YMg2Cu2 (I4/mmm)
functional: r2SCAN
(ρλ)_max (worst transport axis): 10.6 ×10⁻¹⁶ Ω m²

Al3MnNb2 (P63/mmc)
functional: r2SCAN
(ρλ)_max (worst transport axis): 26.4 ×10⁻¹⁶ Ω m²

Ga5Mn2Ta (I4/mmm)
functional: r2SCAN
(ρλ)_max (worst transport axis): 21.7 ×10⁻¹⁶ Ω m²
charge-current spin polarization P_j: 4 %

AlNb3Ta2 (Cmmm)
functional: r2SCAN
(ρλ)_max (worst transport axis): 13.7 ×10⁻¹⁶ Ω m²

Nb2Ru9V (P4/mmm)
functional: r2SCAN
(ρλ)_max (worst transport axis): 7.46 ×10⁻¹⁶ Ω m²

BiP2Sc4 (Cmcm)
functional: r2SCAN
(ρλ)_max (worst transport axis): 88.5 ×10⁻¹⁶ Ω m²

Mn3NiIr4 (Pmmm)
functional: r2SCAN
(ρλ)_max (worst transport axis): 15.2 ×10⁻¹⁶ Ω m²
charge-current spin polarization P_j: -5 %

Ag2Ga2Y (P4/nmm)
functional: r2SCAN
(ρλ)_max (worst transport axis): 16.2 ×10⁻¹⁶ Ω m²

AgLaZn3 (Cmcm)
functional: r2SCAN
(ρλ)_max (worst transport axis): 20.8 ×10⁻¹⁶ Ω m²

CoIrLa2N (P4/mmm)
functional: r2SCAN
(ρλ)_max (worst transport axis): 46.3 ×10⁻¹⁶ Ω m²

B2Ir7Y3 (R-3m)
functional: r2SCAN
(ρλ)_max (worst transport axis): 20.1 ×10⁻¹⁶ Ω m²

AsMoTi (P-62m)
functional: r2SCAN
(ρλ)_max (worst transport axis): 51.5 ×10⁻¹⁶ Ω m²

Co4NiIr3 (C2/m)
functional: r2SCAN
(ρλ)_max (worst transport axis): 10.6 ×10⁻¹⁶ Ω m²
charge-current spin polarization P_j: 27 %

Mg3N4Tc (Pmn21)
functional: r2SCAN
(ρλ)_max (worst transport axis): 342 ×10⁻¹⁶ Ω m²
charge-current spin polarization P_j: 100 %

Ag6InSb (P-6m2)
functional: r2SCAN
(ρλ)_max (worst transport axis): 17.0 ×10⁻¹⁶ Ω m²

Al3Cu4Mg2 (Cmce)
functional: r2SCAN
(ρλ)_max (worst transport axis): 15.1 ×10⁻¹⁶ Ω m²

CuIn4IrSr2 (Amm2)
functional: r2SCAN
(ρλ)_max (worst transport axis): 24.9 ×10⁻¹⁶ Ω m²

ordered Hf0.5Zr0.5Pd3 (P63/mmc)
functional: r2SCAN
(ρλ)_max (worst transport axis): 43.4 ×10⁻¹⁶ Ω m²

InPt5Sb (P4/mmm)
functional: r2SCAN
(ρλ)_max (worst transport axis): 37.3 ×10⁻¹⁶ Ω m²

PrPd2Si (Pnma)
functional: r2SCAN
(ρλ)_max (worst transport axis): 57.7 ×10⁻¹⁶ Ω m²

Bi2K2SSc2 (I4/mmm)
functional: r2SCAN+rVV10
(ρλ)_max (worst transport axis): 110 ×10⁻¹⁶ Ω m²

In4La2PtRh (Amm2)
functional: r2SCAN
(ρλ)_max (worst transport axis): 24.4 ×10⁻¹⁶ Ω m²

ScZr3Co2 (Pmc21)
functional: r2SCAN
(ρλ)_max (worst transport axis): 36.9 ×10⁻¹⁶ Ω m²

C14 YOs2 (P63/mmc)
functional: r2SCAN
(ρλ)_max (worst transport axis): 12.6 ×10⁻¹⁶ Ω m²